crystal & space group & case & theory & result \\
\hline
GdNiAl & P$\bar{6}$2m, hexagonal & lutetium-for-gadolinium substitution ($\mathrm{Lu_{Gd}}$), sublattice concentration 1/9 & PBEsol & density of states within about 0.4 eV of the Fermi level 0.727 states/eV per atom; spin polarisation near the Fermi level -0.62 %; net spin moment of the cell 57.35 μB; largest spin moment on one atom 7.003 μB \\
HfZrVS6 & - & sheet & MGGAC & largest spin moment on one atom 1.070 μB \\
ordered WS$_{1.5}$Te$_{0.5}$ & C2/m, monoclinic & - & GW (G0W0@r²SCAN) & calculated smallest direct gap 1.811 eV \\
Y$_{2}$Ge$_{2}$O$_{7}$ & C2/m, monoclinic & - & MACE-MPA-0 (machine-learned potential) & shear modulus (Hill average) 44.04 GPa; Young's modulus (Hill average) 117.7 GPa; Poisson's ratio (Hill average) 0.337; longitudinal speed of sound in a polycrystal 6.285 km/s; transverse speed of sound in a polycrystal 3.119 km/s; elastic Debye temperature 427.3 K \\